AlAs (F-43m), in shear on (111) along [11-2], other stresses relaxed
functional: r²SCAN
length of the most stretched Al–As bond at 17.5% shear strain: 2.477 Å
length of the most stretched Al–As bond at 21% shear strain: 2.485 Å
length of the most stretched Al–As bond at 24.5% shear strain: 2.493 Å
length of the most stretched Al–As bond at 28% shear strain: 2.502 Å
length of the most stretched Al–As bond at 31.5% shear strain: 2.512 Å
length of the most stretched Al–As bond at 35% shear strain: 2.522 Å